Computed values

hexagonal La2O3 (space group P-3m1), Y on La's site next to Y on La's site, charge -1, spin 1/2, about C1 symmetry, nucleus: La with 7 O at 2.35 to 2.89 Å, with the most spin
functional: PBEsol on HSE06 geometries
remark: the defect's images may have set the spin's place; the isotropic part lacks core polarization
¹³⁹La Fermi contact hyperfine coupling: 2.65 MHz
anisotropic ¹³⁹La hyperfine coupling constant b (A∥ = a + 2b): 5.94 MHz

ordered Hf₀.₅Zr₀.₅O₂ (space group Pc), fluorine incorporated on the oxygen sublattice paired with lanthanum incorporated on the zirconium sublattice, polar orthorhombic phase, Hf and Zr in alternate (001) planes, charge +1, spin 1/2, on the O site with 2 Hf and 1 Zr at a mean 2.11 Å, about C1 symmetry, nucleus: La with 7 O at 2.29 to 2.94 Å and 1 F at 2.47 Å, part of the defect, 2.32 Å from the atom with the most spin
functional: PBEsol on HSE06 geometries
remark: a lower, rearranged state exists; the isotropic part lacks core polarization
¹³⁹La Fermi contact hyperfine coupling: 57.7 MHz
anisotropic ¹³⁹La hyperfine coupling constant b (A∥ = a + 2b): 53.6 MHz

α-Al₂O₃, hafnium incorporated on the aluminum sublattice paired with lanthanum incorporated on the aluminum sublattice, charge +2, spin 1/2, about C1 symmetry, nucleus: La with 11 O at 2.13 to 3.06 Å, part of the defect, 4.13 Å from the atom with the most spin
functional: r2SCAN on HSE06 geometries
remark: the isotropic part lacks core polarization
¹³⁹La Fermi contact hyperfine coupling: 40.4 MHz
anisotropic ¹³⁹La hyperfine coupling constant b (A∥ = a + 2b): 59.1 MHz